B-Ta2O5 in C2/c, Co on Ta's site
functional: DFT-r2SCAN
QTAIM charge of the Co atom with the defect in the +5 charge state: 1.74 e
QTAIM charge of the Co atom with the defect in the 0 charge state: 1.78 e
QTAIM charge of the Co atom with the defect in the -3 charge state: 1.47 e

ordered Mg0.5Zn0.5O in Pmc21, No. 26, Co-on-Zn substitution (CoZn), atomically ordered alloy
functional: DFT-r2SCAN
QTAIM charge of the Co atom with the defect in the +2 charge state: 1.74 e
QTAIM charge of the Co atom with the defect in the +1 charge state: 1.59 e
QTAIM charge of the Co atom with the defect in the 0 charge state: 1.26 e

HfZrO4 in P21, interstitial Co, an ordered alloy
functional: DFT-r2SCAN
remark: this charge state isn't settled
QTAIM charge of the Co atom with the defect in the +5 charge state: 1.55 e
QTAIM charge of the Co atom with the defect in the +4 charge state: 1.52 e
QTAIM charge of the Co atom with the defect in the +2 charge state: 1.07 e

GaAlSb2 in P-4m2, Co on Ga's site, an ordered alloy
functional: r²SCAN+rVV10
QTAIM charge of the Co atom with the defect in the 0 charge state: 0.24 e
QTAIM charge of the Co atom with the defect in the -1 charge state: 0.29 e

cubic Sc2O3 in Ia-3, interstitial Co
functional: DFT-r2SCAN
QTAIM charge of the Co atom with the defect in the +4 charge state: 1.52 e
QTAIM charge of the Co atom with the defect in the +3 charge state: 1.29 e
QTAIM charge of the Co atom with the defect in the +2 charge state: 1.20 e
QTAIM charge of the Co atom with the defect in the +1 charge state: 0.75 e
QTAIM charge of the Co atom with the defect in the -1 charge state: 0.08 e
QTAIM charge of the Co atom with the defect in the -2 charge state: -0.20 e